CCSD(T)//ωB97X-D3(BJ) run on gaseous ZrMe(OMe), name: methoxo(methyl)zirconium (remark: not checked against measurements) finished: vertical detachment energy of the anion = 0.84 eV
DFT (r2SCAN) run on indium phosphide, H-B pair (H_i–B_In), lowest-energy configuration for each charge state finished: algebraically smallest eigenvalue of Pij, the elastic dipole tensor, in the -1 charge state with EF at the valence-band edge (positive if the crystal expands) = -14.2 eV, middle principal elastic dipole moment at charge -1, Fermi level at VBM (sign convention: positive expands the crystal) = -14.2 eV, highest principal component of the elastic dipole tensor, P_max (charge state -1, Fermi level at the valence band maximum, positive for expansion of the host) = -3.7 eV
r²SCAN+rVV10 run on Ag adatom on a free-standing 1T-ZrS2 monolayer with a nearest-neighbour S divacancy across the layer, one vacancy in the top and one in the bottom face (remark: this method missed its lab check; the empty opening is metastable) finished: adsorption energy at the most stable site, relative to the isolated atom (positive = bound) = 2.94 eV, ΔETS for atom permeation, referenced to the gas-phase atom = -1.58 eV, lowest-energy-site energy with respect to bulk silver = 0.22 eV, energy at the through-sheet saddle point with respect to bulk silver = 1.59 eV, ΔE_min (ref. adatom on pristine sheet) = -1.21 eV, energy relative to an adatom on the pristine sheet at the transition state for passing through = 0.15 eV
B3LYP-D4/C-PCM with no outer waters run on aqueous [Pt(NH3)4]²⁺, square planar, singlet finished: Pt–N distance to coordinated ammonia = 2.071 Å
HSE06 on r²SCAN geometries run on amorphous Ga-Zn oxide (Ga:Zn = 2:1), O atom (bonded to 3 Ga; 2.46 Å from the defect) at an O vacancy holding two H (charge 0; as two H on metals; the missing O was bonded to 3 Ga; nearest metals Ga at 1.9 Å, Ga at 2.0 Å, Ga at 2.4 Å, Ga at 3.3 Å and Ga at 3.4 Å) (remark: such values missed their lab check; a learned potential made the glass; the sign means little, as η is near 1) finished: nuclear quadrupole coupling constant C_Q of ¹⁷O = 4.75 MHz
HSE06 ΔSCF on r²SCAN+rVV10 geometries run on α-cristobalite SiO2(101) surface with 4.9 single silanol groups per nm², C atom (in a molecule with no bond to the surface; bonded to H, O and C) of intact adsorbed benzaldehyde, adsorbed at a surface density of 0.61 × 10¹⁴ per cm² (remark: its lab check passed, but had no case like this; less sure, as electrons probably drifted into a level that the hole pulls down) finished: C 1s core ionization energy (relative to the vacuum level of the surface with no adsorbate, calibrated using one experimental peak) = 293.54 eV
r²SCAN+rVV10 run on PH3 adsorbed on the clean Ir(111) surface, 0.98 intact molecules per nm² (remark: at best metastable, as a reacted form is lower in r2SCAN+rVV10) finished: shortest P_ads–Ir_surf bond distance = 2.23 Å, largest change in P–H bond distance upon adsorption = -0.009 Å
PBE0-D3(BJ) run on gas-phase reaction AlH2(OtBu) → AlH + tBuOH finished: absolute value of the TS imaginary frequency = 1521 1/cm, RTS(Al-H) for bond breaking = 1.725 Å, RTS(Al-O) for bond breaking = 1.830 Å, length of the incipient O-H bond at the first-order saddle point = 1.307 Å
r²SCAN + harmonic transition-state theory run on Si dangling bond with mixed back-bonding (two C, one N) near nitrided-SiO2-covered 4H-SiC(11-20), 0.6 Å into the 4H-SiC from interface 1, total charge 0, reaction: Si• + HCl → Si-Cl + H (remark: one path at one site in one model; the products have a lower arrangement; only H's modes are counted; no tunnelling; not checked against measurements) finished: reverse H/D kinetic isotope effect at 125 °C = 0.6, reverse H/D kinetic isotope effect at 400 °C = 0.9
DFT (r2SCAN) run on O interstitial in amorphous In-Ga-Zn-O (In:Ga:Zn = 1:4:1), at a site where it rests at charge 0 as a peroxide ion, with O bonded to Ga at 2.06 Å, In at 2.26 Å, Zn at 2.29 Å, and O bonded to Ga at 1.97 Å, In at 2.17 Å (remark: a learned potential made the glass; not checked against measurements, and a related check on crystals missed; a single hole may be bound too weakly; one site in one model) finished: effective U of the defect = -0.83 eV
DFT (r2SCAN) run on orthorhombic antipolar HfO2 (space group No. 61, Pbca) containing strontium on 3.12% of its cation sites and charge-balancing oxygen vacancies on 1.56% of its O sites, Hf31SrO63 SQS supercell, one configuration, matched to the polar phase's (001) plane at -1% biaxial strain, own lowest-energy orientation (remark: not checked against measurements) finished: shortest axis of the pseudocubic unit cell = 4.985 Å, median of the three pseudocubic lattice parameters = 5.115 Å, long-axis lattice parameter of the pseudocubic cell = 5.207 Å
r²SCAN on r²SCAN+rVV10 geometries run on a-SiN:H with 20 at.% H (Si44N62H26 model), reaction Si-N + H2S → Si-SH + H-N of one molecule with one Si-N bond, attack on Si bonded to 4 N, cleaving one typical 1.75 Å bond to N that links 3 Si, at 112° and 124° to that bond (remark: the same calculation in r2SCAN+rVV10 missed its lab check on reaction energies; the glass is a bond-switching model; other bonds change too; the attacked bond doesn't fully break) finished: energy of reaction from the separated gas molecule and glass, negative when energetically favored = 5.80 eV
rev-vdW-DF2 run on 5-layer stack of WSe2 in AbA BcB CbC AcA CaC stacking, stacking listed bottom to top, anions in uppercase (remark: not checked against measurements) finished: van der Waals gap between the facing atomic planes of layers 1 and 2 from the bottom = 3.185 Å, van der Waals gap between the facing atomic planes of layers 2 and 3 from the bottom = 3.177 Å, van der Waals gap between the facing atomic planes of layers 3 and 4 from the bottom = 3.187 Å, van der Waals gap between the facing atomic planes of layers 4 and 5 from the bottom = 3.178 Å
RPBE run on single Co atom adsorbed on Ru(0001) with 1/4 of the top-layer Ru atoms replaced by Co (remark: not checked against measurements; the added element's arrangement is assumed) finished: adatom migration barrier for hopping in the most favourable direction = 0.312 eV
binary-encounter-Bethe (BEB) theory on Hartree-Fock orbitals with an ωB97M-V threshold run on gaseous YH2(OH), name: dihydrido(hydroxo)yttrium (remark: not checked against measurements; Hartree-Fock's electronic state may differ from DFT's) finished: total electron-impact ionization cross section Q_ion(70 eV) = 7.49 Å², total electron-impact ionization cross section Q_ion(100 eV) = 7.17 Å², total electron-impact ionization cross section Q_ion(200 eV) = 5.62 Å², total electron-impact ionization cross section Q_ion(500 eV) = 3.30 Å², total electron-impact ionization cross section Q_ion(1000 eV) = 2.00 Å²
rev-vdW-DF2//r²SCAN+rVV10 run on clean (110) surface of tungsten, reaction [S]* + Hf(OtBu)4 → OtBu* + [S]Hf(OtBu)3* (Hf(OtBu)4 = tetrakis(tert-butoxo)hafnium) at a full inhibitor layer of butanethiol (bound by BuSH → C4H9* + S* + ½ H2; 2.7 per nm²), 1.48 nm² of surface per supercell (remark: not checked against measurements) finished: ETS relative to the separated reactants = 2.15 eV, activation energy from the adsorbed state = 2.95 eV, reaction energy to the adsorbed products, relative to the separated reactants = 1.68 eV, energy of the separated products relative to the separated reactants = 4.81 eV
ωB97M-V//ωB97X-D3(BJ) run on gas-phase dissociation MgCl(OEt)⁺ → Mg(OEt)⁺ + Cl (remark: not checked against measurements) finished: dissociation energy at 0 K = 2.82 eV
hybrid DFT (HSE06) run on V_O–2H complex near the a-SiO2/a-InGaZnO4 interface in model 2, at a depth of 0.4 Å in amorphous SiO2 from interface 1 (remark: one site in one model) finished: net magnetic moment (spin only) in charge state 0 = 0.00 μB
HSE06 on r²SCAN geometries run on amorphous indium gallium zinc oxide with an atomic ratio of In:Ga:Zn = 2:1:3, O atom (bonded to 2 In, 1 Ga and 1 Zn; 3.81 Å from the defect) at an O vacancy holding one H (charge +1; as H on metal; the missing O was bonded to 1 In, 1 Ga and 2 Zn; nearest metals Ga at 1.8 Å, Zn at 2.0 Å, Zn at 2.4 Å, In at 2.6 Å and Zn at 3.5 Å) (remark: such values missed their lab check; a learned potential made the glass) finished: nuclear quadrupole coupling constant C_Q of ¹⁷O = -1.73 MHz
HSE06 ΔSCF on r²SCAN+rVV10 geometries run on amorphous HfO2 with a surface OH density of 6.7 nm⁻², C atom (bonded to 3 H and C) of intact adsorbed butanal, adsorbed at a surface density of 0.84 × 10¹⁴ per cm² (remark: its lab check passed, but had no case like this; one small patch, and a learned potential made the glass; a bond of the surface opens) finished: C 1s core ionization energy (relative to the vacuum level of the surface with no adsorbate, calibrated using one experimental peak) = 289.68 eV
ωB97X-D3(BJ) run on gaseous Ni(MeCp)(allyl)⁻, doublet, anion of: (allyl)(methylcyclopentadienyl)nickel finished: minimum Ni–C distance between central atom and ligand = 1.960 Å, max. central atom-ligand distance d(Ni-C) = 2.584 Å, MeCp-Ni-allyl angle = 170 degrees
transition-state theory with Eckart tunneling on PBE0-D3(BJ)//ωB97X-D3(BJ) run on gas-phase ligand exchange between Ir(CH2CHCH2)(CO)3 and AlH3 to form IrH(CO)3 and AlH2(CH2CHCH2) (remark: not checked against measurements) finished: log10 of the bimolecular rate constant in cm³/(molecule·s) at 100 °C (high-pressure limit) = -13.8, log10 of the bimolecular rate constant in cm³/(molecule·s) at 200 °C (high-pressure limit) = -13.7, log10 of the bimolecular rate constant in cm³/(molecule·s) at 300 °C (high-pressure limit) = -13.5, log10 of the bimolecular rate constant in cm³/(molecule·s) at 400 °C (high-pressure limit) = -13.4
rev-vdW-DF2 on r²SCAN+rVV10 geometries run on isolated Li atom on a suspended pristine GaS monolayer (remark: the same calculation in r2SCAN+rVV10 missed its lab check) finished: adsorption energy at the most stable site, relative to the isolated atom (positive = bound) = 1.21 eV, ΔETS for atom permeation, referenced to the gas-phase atom = 0.01 eV
DD-RSH-CAM run on aluminum nitride, Pd on the Al site (PdAl) (remark: less sure for a partly filled d or f shell) finished: transition level ε(−/2−) measured from the VBM = 4.17 eV, transition level ε(−/2−) measured down from the CBM = 2.22 eV, transition level ε(2−/3−) measured from the VBM = 5.20 eV, transition level ε(2−/3−) measured down from the CBM = 1.19 eV